According to r²SCAN, Ir₃ZnGa₄ [P-4n2, #118] has an atomic volume of 15.0 Å³ per atom. According to r2SCAN+rVV10, Cu₂Ga₂SeS₃ [C2, #5] has an atomic volume of 19.1 Å³ per atom. According to DD-RSH-CAM with spin-orbit coupling, PtZrO₄ [Cmmm, #65] has a calculated excess of the smallest direct bandgap over the fundamental bandgap at the DD-RSH-CAM level of 0.00 eV. At the G₀W₀@r2SCAN level, LiTi₃Pt₂O [Fd-3m, #227] (start: r²SCAN) shows a G0W0 electron lifetime at 2 eV of 2.2 fs, an inelastic mean free path (IMFP) of 2 eV electrons from G₀W₀ of 0.2 nm, a hot-hole lifetime at 2 eV (G0W0) of 4.5 fs, a hot-hole inelastic mean free path λ_h at 2 eV from one-shot GW of 0.7 nm and an inelastic mean free path (IMFP) of 5 eV electrons from G₀W₀ of 0.3 nm. At the HSE06 with spin-orbit coupling where it matters, at 300 K level, WMoSe₄ [P-6m2, #187] (carriers: holes) shows a HSE06 density-of-states hole mass m_dh of 0.75 m_e. At the r2SCAN+rVV10 level, ScAlCO [R-3m, #166] shows a calculated minimum direct energy gap of 1.48 eV. At the r2SCAN+U level, Ni(ClO3)2 [P21/c] shows a B_0 of 27 GPa. At the r2SCAN+U level, NiTe₂O₅ [P-1, #2] shows a largest atom-resolved magnetic moment of 1.72 μB, a magnetic polarization J of 0.00 T and an E(lowest non-FM order) − E(FM) of -4 meV per magnetic atom. At the r²SCAN level, scandium tantalate [I-4m2, #119] shows a formation energy from the elements of -3.45 eV atom⁻¹. At the a calculation of effective masses (r2SCAN on HSE06's structure, without spin-orbit coupling) level, Li₂GaGeO₃N [Pmn2₁, #31] shows a m*_DOS,e of 0.35 m_e, a valence-band DOS effective mass of 4.28 m_e, an avg. m_h* of 2.69 m_e, a minimum energy separation to the next conduction band for states near the CBM of 2.24 eV, an electron effective mass in the lightest direction of 0.31 m_e and a m*_e along the heaviest axis of 0.42 m_e. According to r²SCAN, the (100) face of YZn₂Ga [Cmcm, #63] has an E_vac − E_F of 3.79 eV. At the Boltzmann equation in the hybrid HSE06 level, NiPd₃O₄ [Pnnm, #58] (temperature: 300) (remark: without scattering by spins) shows an average lattice thermal conductivity at 300 K (HSE06) of 53.6 W/mK, a HSE06 Boltzmann-transport lattice thermal conductivity κ_l along the poorest-conducting direction at 300 K of 49.65 W/mK and a ratio of largest to smallest principal lattice thermal conductivity at 300 K from the phonon Boltzmann equation at the HSE06 level of 1.20. According to r2SCAN+rVV10, ZrTi2Nb4In [P4mm] has a largest atom-resolved magnetic moment of 0.68 μB, a magnetic polarization J of 0.00 T, a magnitude of the spin polarisation P at the Fermi energy of 0.00 % and an E(lowest non-FM order) − E(FM) of -13 meV per magnetic atom. According to r²SCAN, Y₈Pt₈O₂₇ [C2, #5] has a B_0 of 202 GPa. At the r2SCAN, of the electrons alone, at long wavelengths level, SrGaAsTe [Cmc2₁, #36] shows a n_max − n_min of 0.224 and a real part of the refractive index of 3.034. According to r2SCAN+rVV10, the (021) face of Tl₂SrSb₄Si₄O₂₀ [Pc, #7] (remark: perhaps lowered by a distortion) has an E_surf of 1.39 J/m².